Simulation summary

| crystal | symmetry | case | theory | γ_surf [J/m^2] |
|---|---|---|---|---|
| low-temperature Co3Sn2 (001) | - | Sn-terminated, with 3 Co beneath | r2SCAN meta-GGA | 1.3 |
| KNaGeO3 | Pna21 | (110) surface, ending in Na over KO | r2SCAN meta-GGA | 0.7 |
| LaIr2Si2 | I4/mmm | (101) surface, ending in Si over Ir | r2SCAN meta-GGA | 1.7 |
| Ba3GaO5 | I4/mcm | (101) surface, ending in half a plane of O over Ba | r2SCAN meta-GGA | 0.6 |
| CuSi64 | R-3m | (01-12) surface, ending in 16 Si over 16 Si and Cu | r2SCAN meta-GGA | 1.6 |
| orthorhombic LaNiGe2 (131) | Cmcm | Ni-terminated, with Ge beneath | r2SCAN meta-GGA | 1.1 |
| orthorhombic CaFe4O6 (130) | Cmcm | terminated by half a plane of CaO, with O beneath | r2SCAN+U | 0.9 |
| monoclinic bismuth titanate (Bi4Ti3O12) | Pc | (010) facet, terminated by 2 O, with 2 O and O beneath | r2SCAN meta-GGA | 1.1 |
| monoclinic CaS3O10 (10-1) | P2_1/c | terminated by half a plane of O, with half a plane of O, O, S3O2, CaO4, 2 O, CaO4, S3O2, O and 2 O beneath | r2SCAN meta-GGA | 0.3 |
| Hf3Pd4P3 | Pnma | (001) surface, ending in Pd over Pd2P | r2SCAN meta-GGA | 1.7 |
| trigonal MnPd2O6 (0001) | P-31m | terminated by 3 O, with MnPd2 beneath | r2SCAN+rVV10 | 0.2 |
| rhombohedral aluminium carbide (10-11) | - | Al-terminated, with C, Al and C beneath | r2SCAN meta-GGA | 1.6 |
| orthorhombic MgB2C2 (110) | Pnnm | B-terminated, with C and B beneath | r2SCAN meta-GGA | 2.3 |
| orthorhombic ErCd3 (010) | Cmcm | terminated by 2 Cd, with Er beneath | r2SCAN meta-GGA | 1.0 |
| Hg2ZnS3 | Cmc21 | (110) surface, ending in S over HgZnS | r2SCAN meta-GGA | 0.3 |
| Co2CrAl | Fm-3m | (111) surface, ending in half a plane of Al over Co | r2SCAN meta-GGA | 3.0 |